Simulation summary

Calculations on Mo(PhMe)2 adsorbed on Mo(110) precovered with 9.1 O per nm² (1.75 nm² cell) with rev-vdW-DF2 (remark: includes a transfer of charge that depends on the cell, and is probably overstated) yield a longest Mo–C bond in the adsorbed species of 2.30 angstrom and a longest intra-adsorbate C-C bond length of 1.50 angstrom.